Calculated properties

We ran DFT-r2SCAN on Rh₄Pt₃Sn (space group C2/m) and found that its Rh 4d orbital occupancy per atom is 8.3, its rhodium 4d band centre (filled states only, Fermi level at zero) is -2.61 eV, its Pt 5d orbital occupancy per atom is 8.9, its platinum 5d band centre (filled states only, Fermi level at zero) is -3.68 eV, its Sn 5s orbital occupancy per atom is 1.3 and its tin 5s band centre (filled states only, Fermi level at zero) is -8.88 eV. We ran DFT-r2SCAN on Ti₃NbC₂ (space group R-3m) and found that its average volume per atom is 13.4 Å^3/atom. When Sc2CoNi (space group P4/mmm) is calculated with DFT-r2SCAN, the Im ε_inter at ħω = 0.5 eV is 7.0, the Im ε_inter at ħω = 0.75 eV is 12, the Im ε_inter at ħω = 1 eV is 17, the Im ε_inter at ħω = 1.25 eV is 18, the Im ε_inter at ħω = 1.5 eV is 15 and the Im ε_inter at ħω = 2 eV is 10. When LaHTe (space group P-6m2) is calculated with DFT-r2SCAN, the effective mass of holes in the a–b plane is 0.45 m0 and the hole effective mass along the c axis is 3.2 m0.